Calculated properties

silver indium gallium telluride AgInGa₄Te₈ in C2 / r2SCAN and r2SCAN+rVV10 / εs 12.5